First-principles data

PBEsol at r²SCAN's lattice gives a Zn-site vacancy paired with S substituting for O in zincite (ZnO) (charge 0, Cs symmetry) a length of the defect's S-O bond of 1.758 Å.

RPBE at r²SCAN's lattice predicts that Zr substituting for Si paired with S substituting for O in α-quartz SiO2 (space group #154) (charge +3, C1 symmetry) has a length of the defect's S-O bond of 1.622 Å.